## Se2S (C2)
r2SCAN results
hole effective mass in the heaviest direction: 0.68 m_0
energy separation to the next band at the valence band maximum: 1.31 eV
smallest vertical gap to the next band up among states near the conduction band edge: 1.50 eV
smallest separation ΔE_min to the next band for near-edge hole states: 0.16 eV

## trigonal H1 Mg1 Sb1 Sr1 (P3m1)
r²SCAN, for one domain at 0 K results
magnitude of the longitudinal piezoelectric coefficient d_33 along c: 39.1 pC/N

## trigonal Mn2 P2 Sr1 (P-3m1)
r²SCAN+rVV10 results
m*_DOS,e: 2.34 m_0
minimum directional electron effective mass: 0.87 m_0
effective electron mass m_n* in the direction of largest mass: 0.88 m_0
energy of the next band above the CBM at the same k-point, relative to the CBM: 1.23 eV
hole DOS mass: 0.97 m_0
hole effective mass in the lightest direction: 0.37 m_0

## trigonal As1 Hg1 O3 (P-31m), gap: HSE06, wavelength: 589, thickness: 500
r²SCAN with spin-orbit coupling, by independent particles and with the shift to HSE06's gap, at long wavelengths results
n(0) (IPA, with SOC): 2.01
Δn(ω→0) (IPA+SOC): 0.247